DFT (r2SCAN) predicts that the (01-14) facet of Ga2ZnSc3 in P-3m1 has an electron work function of 4.0 eV. r2SCAN+rVV10 gives the (130) facet of TaThB4 in Cmmm an electron work function of 4.1 eV. DFT (r2SCAN) predicts that the (10-11) facet of Ir2RuSi2 in P-3m1 has an electron work function of 5.0 eV. DFT (r2SCAN) predicts that the (11-20) facet of SnCu2Li in P63/mmc has an electron work function of 4.1 eV. DFT (r2SCAN) predicts that the (10-10) facet of Al3RuTh2 in P63/mmc has an electron work function of 3.1 eV. DFT (r2SCAN) predicts that the (130) facet of InZr3N in Cmcm has an electron work function of 3.7 eV. DFT (r2SCAN) predicts that the (310) facet of Au7Ag3 in C2/m has an electron work function of 4.8 eV. DFT (r2SCAN) gives the (130) facet of Au4LaGe2 in Cmmm an electron work function of 4.4 eV. DFT (PBEsol) gives the (103) facet of Pd2YSi2 in I4/mmm an electron work function of 4.2 eV. DFT (r2SCAN) gives the (130) facet of LaBa4O5 in I4 an electron work function of 2.7 eV. DFT (r2SCAN) gives the (100) facet of CoMnGe in Pnma an electron work function of 4.0 eV. DFT (r2SCAN) gives the (10-17) facet of Ag6Pd in R-3m an electron work function of 4.4 eV. DFT (r2SCAN) gives the (001) facet of ZnSc2N in Cmcm an electron work function of 3.5 eV. r2SCAN+rVV10 predicts that the (110) facet of NiYBN in P4/nmm (spin polarization neglected) has an electron work function of 3.2 eV. DFT (r2SCAN) predicts that the (10-17) surface of Nb4Ru in R-3m has an electron work function of 3.8 eV. r2SCAN+rVV10 predicts that the (0001) facet of Zn2Rh3Ti in P-3m1 has an electron work function of 4.8 eV. r2SCAN+rVV10 gives the (110) facet of Sc4C5 in Pbam an electron work function of 4.0 eV. DFT (r2SCAN) gives the (10-12) surface of BaAuGa in P63/mmc an electron work function of 2.9 eV. r2SCAN+rVV10 gives the (101) facet of Au4Rh in I4/m an electron work function of 5.3 eV. DFT (PBEsol) predicts that the (001) surface of CaMgSi in Pnma has an electron work function of 2.6 eV. r2SCAN+rVV10 predicts that the (102) surface of Sc3CuSi2 in Pnma has an electron work function of 3.2 eV. DFT (r2SCAN) gives the (331) facet of LuB12 in Fm-3m an electron work function of 4.0 eV. Experimentally, LuB12 (phase not stated) has a work function of 4.3 eV (compact sample, effective value at 1900 K, thermionic emission). DFT (r2SCAN) predicts that the (01-18) facet of Al2Ni7Mg2Pr in R-3m (spin polarization neglected) has an electron work function of 3.9 eV. r2SCAN+rVV10 gives the (001) facet of Ir2SnO6 in C2/m an electron work function of 5.6 eV. DFT (r2SCAN) gives the (11-20) facet of ZnIr3 in P63/mmc an electron work function of 5.0 eV. DFT (r2SCAN) predicts that the (221) surface of TbPt2CuGa2 in Cmmm has an electron work function of 4.1 eV. r2SCAN+rVV10 gives the (010) facet of BiBa4S2 in Cmcm an electron work function of 2.3 eV. DFT (r2SCAN) predicts that the (112) facet of AuMn in P4/mmm has an electron work function of 4.1 eV. DFT (r2SCAN) gives the (130) facet of AlScGe in Cmcm an electron work function of 4.2 eV. r2SCAN+rVV10 predicts that the (102) facet of Mo2Ta in I4/mmm has an electron work function of 4.4 eV. DFT (r2SCAN) predicts that the (11-1) surface of RhSb2 in P21/c has an electron work function of 4.5 eV. DFT (r2SCAN) gives the (001) facet of Al3ZnCu6 in P21/m an electron work function of 4.6 eV.